Calculated properties

* pristine Ru(0001), reaction Hf(OtBu)4 → C16H35HfO4* + H* (by C-H scission; Hf(OtBu)4 = tetrakis(tert-butoxo)hafnium) at a full inhibitor layer of acetic acid (bound by AcOH → C2H3O2* + ½ H2; 7.6 per nm²), less one molecule per cell,, 1.57 nm² surface unit cell: r²SCAN+rVV10 d(C–H) of the reacting pair at the TS 1.75 Å, d(H–Ru) of the reacting pair at the TS 1.70 Å, d(C–Ru) of the reacting pair at the TS 2.28 Å